Calculations on Au3Ag2 in C2/m (-1.2% biaxial strain in the (001) plane) with GGA-PBEsol yield a volume of 16.7 A^3/atom.
Calculations on Cd$_2$SnTl$_2$Te$_4$ in C2/m with MS0 (remark: doubtful) yield an average electron effective mass of 0.17 m0.
With SOGGA, we obtain for Ti$_4$CN$_2$ in I-4m2 a volume of 10.7 A^3/atom.
Calculations on KCsS in F-43m with r2SCAN+D3(BJ) yield a calculated VBM–CBM gap of 2.42 eV.
Calculations on TiTaCN in Imm2 with GGA-PBEsol yield a calculated VBM–CBM gap of 0.00 eV.
With rev-vdW-DF2, we obtain for Sc3Pd2Ga in P4/mmm (remark: doubtful: the average over energy may be far from the value at the Fermi level itself, and can even change the other way) a density of states N(E) averaged over approximately E$_F$ ± 0.2 eV of 0.673 states/eV per atom.
With HSE06+D3, we obtain for O in P4$_2$/mnm (remark: doubtful: two programs disagree under rVV10) an a-axis lattice constant of 4.604 Å, a c-axis length of 3.606 Å, an avg. NN distance r$_{NN}$ of 1.209 Å, a minimum distance from O to its nearest neighbors of 1.209 Å and a longest O–X distance (X = first-shell neighbor) of 1.209 Å.
Measurements on Fe2B (I4/mcm) at ambient pressure find a band gap of 0 eV (a metal, no gap). With DFT-LDA, we obtain for tetragonal Fe$_2$B (8 GPa) a calculated VBM–CBM gap of 0.00 eV.